{"compound": "ordered MgTe₀.₇₅Se₀.₂₅", "space_group": "Pm3̄m, no. 221", "method": "r2SCAN-L", "remark": "doubtful: the cell and its end members may not have kept one structure", "formation energy referenced to the Fm3̄m phases of MgSe and MgTe [meV/atom]": 39.62}
{"compound": "ordered MgTe₀.₂₅Se₀.₇₅", "space_group": "Pm3̄m, no. 221", "method": "HSE06 hybrid DFT", "remark": "doubtful: it includes the strain energy of another functional's geometry", "formation energy referenced to the Fm3̄m phases of MgSe and MgTe [meV/atom]": 44.84}